BiMn₁₆Si₁₅O₄₈ [P1] was studied in r2SCAN+U (remark: the magnetic order is undecided), where its magnetic moment per atom equals 0.0 μB/atom.

Within r2SCAN+U, Ni₂FeO₄ [Fd3̄m] is found to have a magnetic moment per atom of 0.3 μB/atom.

Rh2O3(II)-type In₂O₃ was studied in r2SCAN+rVV10, where its magnetic moment per atom equals 0.0 μB/atom.

Within LDA, Chevrel-phase NaMo₆Se₈ is found to have a magnetic moment per atom of 0.0 μB/atom.